| Formula | Symmetry | System | measured | Theory | Remark | Result |
|---|---|---|---|---|---|---|
| interstitial H in amorphous InGaZnO4 of low density (4.75 g/cm³) | - | mean over sites | - | HSE06 | a learned potential made the glass; not checked against measurements; in r2SCAN it would probably ionise first at some sites | lowest barrier for a single H hop between metal atoms, charge state -1 0.70 eV |
| bare (-111) surface of the monoclinic polymorph of ZrO2 | - | ordered monolayer of the carboxylic acid C19H38O2 (R-COOH → RCOO* + H*, R = octadecyl, H* on a surface anion), coverage 2.25 molecules nm⁻², 1 per surface cell | - | rev-vdW-DF2 | - | n(gauche) for the tail bonds 0 per cell; mean number of surface anchoring bonds 2 per molecule; mean bond length between adsorbate O and surface Zr 2.23 Å |
| wurtzite ZnO with Mg on 50% of the cation sites, with the dopants filling whole columns along c | - | stress-free, Zn24Mg24O48 cell | - | r2SCAN+rVV10 | not checked against measurements | unit-cell dimension a 3.247 Å; lattice constant c 5.133 Å |
| Al adatom on Al/Ni-terminated D513 Ni2Al3(11-20) | - | ideal truncation of the bulk crystal | - | RPBE | the same calculation in r2SCAN missed its lab check on pure metals' adatoms; its lowest form is Al on Ni's site plus Ni adatom; this ideal face wouldn't be stable in equilibrium | migration energy along [001] 0.43 eV; ETS − E(lowest metastable state) on the migration path along [001] 0.43 eV; migration barrier across [001] 0.97 eV; ΔE_mig (⊥ [001], relative to lowest metastable state on path) 0.97 eV |
| HCOOH* dissociation to CHOH* and O* on the Ru(0001) surface with 1.9 preadsorbed EtCp ligands per nm² | - | in-plane cell area 1.59 nm² | - | optB88-vdW//rev-vdW-DF2 | the same calculation in rev-vdW-DF2 missed its lab check on clean surfaces' barriers; an adsorbed state may be short-lived | reverse activation energy relative to the separately adsorbed products 1.19 eV |
| interstitial H in amorphous In-Ga-Zn oxide (In:Ga:Zn = 4:1:1) | - | 174-atom sample no. 5, Fermi level at the conduction band minimum, against ½H2 | - | HISS | a learned potential made the glass; the activation energy is too high, to judge by measurements | E_f + Em (lowest formation energy, long-range migration barrier), q = +1 0.36 eV |
| AlMe2Cl adsorbed on fluorinated β-Ga2O3(010), with 2.9 terminal F and 8.7 bridging F per nm² | - | non-dissociative adsorption, θ = 0.73 nm⁻² | - | r2SCAN+rVV10 | not checked against measurements; the surface is metastable, as it has a lower form; at best metastable, as a reacted form is lower in r2SCAN+rVV10 | ΔE_ads relative to ½ [Al(CH3)2Cl]2(g) -1.72 eV |
| vitreous Nb2O5 | - | one He atom, energetically preferred site in one glass model, centered 2.95 Å from the nearest atom of the unperturbed network, closest approach He–O at 2.95 Å | - | PBE0-D3(BJ) on r2SCAN+rVV10 geometries | not checked against measurements; a learned potential made the glass | ΔE_sol (free gas → dissolved state, negative if exothermic) -0.04 eV |
| gaseous HNC | - | name: hydrogen isocyanide | - | ωB97M-V//ωB97X-D3(BJ) | - | lowest-energy spin multiplicity 1 |
| H-terminated Si(001)-(2×1) under −3.0% biaxial strain | - | reaction Ge (second layer) + Si (top layer) → Ge (top layer) + Si (second layer) (direct exchange between the top two layers; the two bonded atoms swap places directly, with no adatom or vacancy to help), A = 2.22 nm² per surface cell | - | rev-vdW-DF2//r2SCAN+rVV10 | not checked against measurements | energy change of the reaction 0.08 eV |
| Cu | Fm-3m | (221) surface, unreconstructed, vicinal to (111) | Cu (Fm-3m): mean surface energy = 1.7 J/m² (solid-vapor) | RPBE on rescaled PBEsol geometries | not checked against measurements | surface formation energy 1.23 J/m² |
| rhombohedral LaAlO3 | R-3c | O monovacancy (VO), charge-state-specific ground-state geometry | - | r²SCAN | rough, as the host's stress is far from linear; not checked against measurements | linear pressure coefficient of ε(+1/0) − E_VBM -3 meV/GPa; pressure coefficient of the depth of the (+1/0) charge transition level below the conduction band edge -2 meV/GPa |
| Si | - | Sb-C pair (Sb_{Si}–C_{i}), charge 0, spin 1/2, about Cs symmetry, nucleus: Si with 4 Si at 2.33 to 2.36 Å, 3.71 Å from the atom with the most spin, mean of 2 alike | - | r2SCAN on HSE06 geometries | - | N↑ − N↓ in the atom's Voronoi cell 0.028 electrons |
| encounter complex of Al(CH3)3 and HN(CH3)2 in the gas-phase protolysis yielding Al(N(CH3)2)(CH3)2 and CH4 | - | total electron spin 0 | - | PBE0-D3(BJ)//ωB97X-D3(BJ) | not checked against measurements | ΔH(298 K) relative to separated reactants -115.2 kJ/mol |
| densified vitreous SiO2 | - | one Ar atom | - | transition-state theory on PBE0-D3(BJ) on r2SCAN+rVV10 geometries | not checked against measurements; the glass is a bond-switching model; uncertain by an order of magnitude or more; a real film may be far more permeable | lg P at 25 °C (permeability P in mol/(m·s·Pa), dilute permeant, median over 5 cells) -53.4; lg P at 200 °C (permeability P in mol/(m·s·Pa), dilute permeant, median over 5 cells) -39.0; lg P at 400 °C (permeability P in mol/(m·s·Pa), dilute permeant, median over 5 cells) -31.6; lg P at 900 °C (permeability P in mol/(m·s·Pa), dilute permeant, median over 5 cells) -24.2 |
| Pd on W's site in amorphous W2N | - | mean over sites | - | r²SCAN | not checked against measurements; a learned potential made the glass | substitutional formation energy referenced to bulk Pd and bulk W 0.02 eV |